Relaxed structures from a DFT study of the aqueous equilibrium [Cu(H2O)6]²⁺ + C6H6NO6³⁻ ⇌ [Cu(C6H6NO6)(H2O)2]⁻ + 4 H2O; ligand, in any protonation state: nitrilotriacetate

They can include metastable forms and fragments. Learned potentials proposed many of the starting structures.

A dissolved species (6 C, 1 Cu, 8 H, 1 N and 7 O atoms, charge -1, doublet), relaxed in B3LYP-D4 in a continuum of water:
23
pbc="F F F"
Cu 0.242 0.236 1.279
N -0.166 -0.117 -0.659
C -0.177 1.203 -1.327
C 0.774 2.201 -0.656
O 1.082 1.964 0.565
O 1.15 3.194 -1.3
C -1.486 -0.784 -0.69
C -2.407 -0.296 0.437
O -1.835 0.206 1.464
O -3.634 -0.458 0.313
C 0.928 -0.993 -1.134
C 1.405 -1.954 -0.037
O 1.185 -1.59 1.172
O 2.008 -2.988 -0.367
H 0.053 1.102 -2.398
H -1.186 1.634 -1.244
H -1.966 -0.654 -1.672
H -1.344 -1.864 -0.53
H 0.625 -1.546 -2.036
H 1.794 -0.367 -1.399
O 0.642 0.58 3.22
H 1.181 -0.117 3.631
H 1.132 1.407 3.371

A dissolved species (6 C, 1 Cu, 10 H, 1 N and 8 O atoms, charge -1, doublet), relaxed in B3LYP-D4 in a continuum of water:
26
pbc="F F F"
Cu 0.4 1.006 -0.31
N -0.145 -0.903 0.186
C -1.29 -1.18 -0.708
C -1.102 -0.497 -2.068
O -0.315 0.521 -2.094
O -1.732 -0.913 -3.051
C 1 -1.802 -0.103
C 2.393 -1.144 -0.113
O 2.465 0.081 -0.419
O 3.367 -1.898 0.116
C -0.476 -0.842 1.627
C 0.248 0.295 2.357
O 0.67 1.272 1.638
O 0.344 0.249 3.593
H -1.451 -2.26 -0.84
H -2.202 -0.753 -0.267
H 0.993 -2.651 0.595
H 0.873 -2.211 -1.116
H -0.267 -1.8 2.125
H -1.549 -0.634 1.739
O -1.943 1.944 0.153
O 0.959 2.91 -0.839
H -2.31 2.293 -0.674
H 1.804 3.178 -0.44
H -1.816 2.728 0.708
H 1.084 3.012 -1.797

A dissolved species (6 C, 1 Cu, 12 H, 1 N and 9 O atoms, charge -1, doublet), relaxed in B3LYP-D4 in a continuum of water:
29
pbc="F F F"
Cu 0.793 0.238 1.014
N -0.755 -0.061 -0.363
C -1.797 0.969 -0.089
C -1.445 2.447 -0.34
O -2.43 3.221 -0.326
O -0.244 2.81 -0.507
C -0.482 -0.088 -1.827
C 0.682 -0.998 -2.26
O 0.429 -1.96 -3.012
O 1.848 -0.684 -1.849
C -1.268 -1.383 0.082
C -1.22 -1.527 1.6
O -1.957 -2.338 2.171
O -0.349 -0.793 2.205
H -2.09 0.897 0.969
H -2.691 0.73 -0.688
H -0.242 0.933 -2.147
H -1.403 -0.407 -2.34
H -2.288 -1.555 -0.293
H -0.62 -2.173 -0.327
O 2.27 -1.501 0.722
O 1.725 1.089 2.644
O 1.88 1.364 -0.205
H 1.858 -2.349 0.946
H 2.278 -1.468 -0.26
H 1.737 0.522 3.432
H 2.652 1.33 2.479
H 1.151 2.007 -0.461
H 1.98 0.726 -0.972

A dissolved species (6 C, 1 Cu, 8 H, 1 N and 7 O atoms, charge -1, doublet), relaxed in B3LYP-D4 in a continuum of water:
23
pbc="F F F"
Cu 1.08 -0.507 0.588
N -0.421 0.347 -0.505
C -1.581 0.513 0.408
C -1.642 -0.471 1.59
O -0.548 -0.958 2.006
O -2.766 -0.668 2.101
C -0.696 -0.588 -1.622
C -0.16 -2.002 -1.376
O 0.744 -2.136 -0.472
O -0.574 -2.93 -2.085
C 0.142 1.653 -0.913
C 1.061 2.219 0.175
O 1.591 1.358 0.975
O 1.289 3.435 0.215
H -2.518 0.471 -0.165
H -1.523 1.511 0.868
H -0.187 -0.227 -2.528
H -1.772 -0.632 -1.842
H -0.649 2.375 -1.166
H 0.769 1.509 -1.804
O 2.727 -1.282 1.491
H 3.015 -0.789 2.277
H 2.621 -2.203 1.784

A dissolved species (6 C, 1 Cu, 10 H, 1 N and 8 O atoms, charge -1, doublet), relaxed in B3LYP-D4 in a continuum of water:
26
pbc="F F F"
Cu 0.721 1.097 -0.187
N -0.562 -0.507 -0.302
C -0.493 -0.796 -1.756
C 0.939 -0.649 -2.279
O 1.304 -1.279 -3.278
O 1.679 0.195 -1.644
C -1.877 0.004 0.155
C -1.749 1.256 1.025
O -0.659 1.934 0.912
O -2.7 1.597 1.74
C -0.137 -1.722 0.445
C -0.226 -1.656 1.981
O -0.682 -2.674 2.552
O 0.196 -0.619 2.572
H -1.096 -0.049 -2.295
H -0.893 -1.794 -1.988
H -2.444 -0.772 0.689
H -2.477 0.302 -0.717
H 0.909 -1.942 0.184
H -0.755 -2.565 0.1
O 2.159 0.73 1.486
O 1.616 2.917 -0.631
H 2.863 0.118 1.224
H 1.492 0.176 1.987
H 1.813 3.019 -1.576
H 1.06 3.68 -0.398

A dissolved species (6 C, 1 Cu, 8 H, 1 N and 7 O atoms, charge -1, doublet), relaxed in B3LYP-D4 in a continuum of water:
23
pbc="F F F"
Cu 1.305 0.22 -0.003
N -0.672 -0.151 0.017
C -1.193 0.431 -1.239
C -0.177 0.317 -2.383
O -0.584 0.383 -3.554
O 1.053 0.208 -2.042
C -0.814 -1.623 0.065
C 0.313 -2.283 0.871
O 1.404 -1.623 0.969
O 0.125 -3.421 1.334
C -1.207 0.515 1.226
C -0.41 1.771 1.596
O 0.793 1.834 1.16
O -0.942 2.622 2.327
H -2.153 -0.03 -1.517
H -1.371 1.507 -1.085
H -0.74 -2.021 -0.958
H -1.8 -1.906 0.464
H -1.115 -0.173 2.08
H -2.275 0.751 1.103
O 3.284 0.574 -0.026
H 3.632 0.754 -0.916
H 3.541 1.342 0.513

A dissolved species with 12 outer waters (6 C, 1 Cu, 34 H, 1 N and 20 O atoms, charge -1, doublet), relaxed in B3LYP-D4 in a continuum of water:
62
pbc="F F F"
Cu -0.616 0.016 -0.171
N -1.028 -1.953 0.222
C -2.155 -2.285 -0.675
C -2.065 -1.496 -1.982
O -1.308 -0.461 -1.98
O -2.754 -1.851 -2.954
C 0.174 -2.773 -0.091
C 1.48 -2.028 0.22
O 1.663 -0.953 -0.43
O 2.273 -2.505 1.065
C -1.352 -1.992 1.664
C -0.519 -0.973 2.436
O -0.122 0.047 1.77
O -0.289 -1.149 3.646
H -2.21 -3.364 -0.881
H -3.097 -1.983 -0.195
H 0.121 -3.725 0.454
H 0.181 -2.981 -1.169
H -1.217 -3 2.082
H -2.403 -1.699 1.803
O -2.806 0.84 0.419
O -0.131 1.898 -0.617
H -3.072 1.291 -0.416
H 0.736 2.264 -0.299
H -2.582 1.574 1.035
H -0.205 2.048 -1.596
O -4.012 0.37 -4
H -3.575 0.68 -4.807
H -3.515 -0.441 -3.737
O 3.673 0.715 0.332
H 2.983 0.095 -0.016
H 3.825 0.36 1.239
O 1.881 1.391 -4.255
H 2.548 1.914 -3.785
H 1.931 0.487 -3.85
O -0.631 1.913 -3.265
H 0.256 1.789 -3.683
H -0.956 1.003 -3.096
O 1.345 -3.583 3.479
H 0.742 -2.863 3.741
H 1.663 -3.295 2.596
O 0.591 2.455 2.749
H 0.351 1.546 2.444
H 1.176 2.778 2.03
O 1.858 0.441 4.443
H 1.625 1.291 4.021
H 1.077 -0.126 4.241
O -2.108 2.946 2.158
H -2.217 3.782 1.68
H -1.145 2.894 2.362
O -3.425 2.164 -1.965
H -2.551 2.494 -2.229
H -3.658 1.528 -2.684
O 2.13 2.877 0.454
H 2.789 2.125 0.418
H 2.564 3.648 0.059
O 3.719 -0.723 2.711
H 3.064 -0.321 3.33
H 3.209 -1.373 2.179
O 1.795 -1.101 -3.163
H 1.697 -1.052 -2.182
H 2.601 -1.621 -3.305

A dissolved species with 12 outer waters (6 C, 1 Cu, 34 H, 1 N and 20 O atoms, charge -1, doublet), relaxed in B3LYP-D4 in a continuum of water:
62
pbc="F F F"
Cu -0.547 0.282 0.139
N -1.027 -1.695 0.505
C -2.052 -2.001 -0.516
C -1.757 -1.262 -1.82
O -0.991 -0.244 -1.749
O -2.306 -1.639 -2.877
C 0.187 -2.536 0.326
C 1.527 -1.8 0.418
O 1.539 -0.571 0.139
O 2.543 -2.485 0.703
C -1.524 -1.717 1.899
C -0.875 -0.634 2.761
O -0.416 0.388 2.135
O -0.866 -0.759 3.996
H -2.143 -3.082 -0.698
H -3.028 -1.634 -0.169
H 0.171 -3.374 1.035
H 0.173 -2.969 -0.686
H -1.387 -2.704 2.362
H -2.6 -1.491 1.896
O -2.807 1.175 0.344
O 0.025 2.166 -0.324
H -2.915 1.577 -0.548
H 0.828 2.498 0.15
H -2.643 1.94 0.939
H 0.252 2.172 -1.293
O -3.948 -3.86 -2.934
H -4.368 -3.834 -3.807
H -3.365 -3.065 -2.914
O 0.394 1.286 5.452
H -0.05 0.556 4.962
H 0.504 1.974 4.767
O -2.982 2.403 -2.166
H -2.135 2.873 -2.21
H -2.956 1.778 -2.932
O 0.286 2.823 3.007
H 0.055 1.895 2.751
H 1.037 3.036 2.416
O 3.647 0.991 -0.095
H 2.856 0.388 0.004
H 4.374 0.417 0.227
O -2.965 0.633 -4.299
H -2.254 0.873 -4.912
H -2.668 -0.213 -3.887
O 3.202 1.222 -2.803
H 3.457 1.173 -1.848
H 3.736 1.942 -3.171
O 2.259 3.066 0.98
H 2.591 3.91 0.639
H 2.905 2.379 0.678
O 5.013 -1.262 0.887
H 4.135 -1.714 0.798
H 5.596 -1.728 0.27
O 0.501 1.804 -2.953
H 1.457 1.557 -2.943
H 0.008 0.966 -2.846
O 2.411 -5.139 1.377
H 3.336 -5.409 1.476
H 2.454 -4.183 1.13
O -2.269 3.381 2.021
H -1.341 3.306 2.346
H -2.275 4.177 1.468

A dissolved species with 12 outer waters (6 C, 1 Cu, 32 H, 1 N and 19 O atoms, charge -1, doublet), relaxed in B3LYP-D4 in a continuum of water:
59
pbc="F F F"
Cu -0.961 0.414 0.246
N -1.488 0.085 -1.69
C -1.532 1.439 -2.287
C -0.362 2.276 -1.766
O 0.069 1.953 -0.601
O 0.093 3.209 -2.446
C -2.802 -0.595 -1.672
C -3.595 -0.318 -0.395
O -2.931 0.102 0.618
O -4.814 -0.561 -0.39
C -0.417 -0.742 -2.291
C 0.258 -1.663 -1.277
O -0.008 -1.474 -0.05
O 1.073 -2.512 -1.705
H -1.527 1.391 -3.386
H -2.46 1.939 -1.969
H -3.396 -0.33 -2.559
H -2.639 -1.682 -1.696
H -0.801 -1.329 -3.14
H 0.373 -0.086 -2.686
O -0.371 0.84 2.086
H -0.276 0.04 2.698
H 0.521 1.254 2.042
O -4.012 0.082 3.146
H -4.927 -0.181 2.902
H -3.574 0.144 2.264
O -2.654 -1.93 4.355
H -2.819 -1.867 5.308
H -3.197 -1.202 3.949
O 3.725 0.902 -2.342
H 4.64 0.99 -2.651
H 3.801 0.542 -1.413
O -6.391 -0.62 1.857
H -5.833 -0.614 1.04
H -6.665 -1.543 1.966
O 2.826 -1.454 -3.672
H 2.2 -1.864 -3.04
H 3.113 -0.628 -3.227
O 2.073 1.845 1.22
H 2.651 2.643 1.238
H 1.505 1.999 0.432
O 3.114 -2.716 0.148
H 2.401 -2.75 -0.536
H 3.842 -3.243 -0.213
O 0.864 -3.103 1.93
H 0.506 -2.569 1.177
H 1.808 -3.17 1.696
O 3.842 -0.02 0.178
H 3.534 -0.954 0.224
H 3.164 0.538 0.627
O 3.545 4.119 0.651
H 4.509 4.039 0.704
H 3.324 3.946 -0.301
O 2.845 3.533 -1.935
H 3.146 2.608 -2.096
H 1.871 3.499 -2.062
O -0.089 -1.206 3.692
H 0.299 -1.932 3.148
H -0.993 -1.513 3.951

A dissolved species with 12 outer waters (6 C, 1 Cu, 32 H, 1 N and 19 O atoms, charge -1, doublet), relaxed in B3LYP-D4 in a continuum of water:
59
pbc="F F F"
Cu -0.354 0.486 0.489
N -0.863 -0.157 -1.365
C -1.308 1.034 -2.12
C -0.538 2.282 -1.692
O -0.057 2.279 -0.509
O -0.447 3.242 -2.483
C -1.939 -1.156 -1.192
C -2.802 -0.872 0.036
O -2.321 -0.088 0.915
O -3.901 -1.459 0.135
C 0.369 -0.755 -1.929
C 1.174 -1.475 -0.848
O 1.014 -1.053 0.35
O 1.959 -2.384 -1.173
H -1.22 0.869 -3.204
H -2.368 1.226 -1.894
H -2.562 -1.227 -2.097
H -1.49 -2.147 -1.027
H 0.134 -1.431 -2.764
H 1.013 0.048 -2.315
O 0.129 1.123 2.282
H -0.063 0.429 2.985
H 1.106 1.308 2.338
O 2.593 2.916 -0.139
H 3.047 2.218 -0.675
H 1.633 2.731 -0.262
O 1.782 4.921 -2.056
H 2.252 4.37 -1.399
H 0.96 4.408 -2.217
O -0.431 -0.756 4.06
H -0.097 -1.54 3.563
H -1.414 -0.771 3.962
O 4.495 -0.267 1.002
H 3.879 0.268 1.547
H 4.178 -1.2 1.05
O -3.104 -0.409 3.538
H -3.743 -1.147 3.426
H -2.872 -0.192 2.606
O 3.815 0.809 -1.404
H 4.623 1.012 -1.898
H 4.123 0.361 -0.572
O 3.657 -2.914 0.909
H 3.038 -2.808 0.143
H 4.382 -3.464 0.577
O 2.77 1.607 2.221
H 3.136 2.147 2.938
H 2.775 2.186 1.411
O -4.908 -2.327 2.559
H -4.57 -2.03 1.681
H -4.641 -3.256 2.628
O -1.526 3.137 -5.024
H -1.302 3.993 -5.42
H -1.139 3.173 -4.118
O 0.609 -2.75 2.456
H 0.844 -2.185 1.682
H 1.452 -3.124 2.753
O -4.834 -3.143 -1.843
H -4.502 -2.543 -1.134
H -5.629 -3.55 -1.468
